DFT results

In6AsSb5 [P3m1], neutral In vacancy (site 1 of 6), 36-atom cell; LDA (remark: doubtful: the moment doesn't fit the electron count, so bands are partly filled on this k-mesh); total spin magnetic moment of the cell: 0.636 μ_B; largest local spin magnetic moment μ<sub>spin</sub>: 0.104 μ_B
Na<sub>3</sub>BN<sub>2</sub> [P2<sub>1</sub>/c, no. 14], neutral native B interstitial (B<sub>i</sub>), 24-atom cell; PBE; total spin magnetic moment of the cell: 1 μ_B; largest local spin magnetic moment μ<sub>spin</sub>: 0.143 μ_B
ZnMnS<sub>2</sub> [P3m1, no. 156], Cu replacing Mn (Cu<sub>Mn</sub>) (site 2 of 2), 25% Cu; PBEsol; total spin magnetic moment of the cell: 14.09 μ_B; largest local spin magnetic moment μ<sub>spin</sub>: 4.188 μ_B
K4BePAs [R3m], neutral Be-on-P antisite, 28-atom cell; HSE06@PBE (remark: doubtful: the moment doesn't fit the electron count, so bands are partly filled on this k-mesh); total spin magnetic moment of the cell: 1.168 μ_B; largest local spin magnetic moment μ<sub>spin</sub>: 0.069 μ_B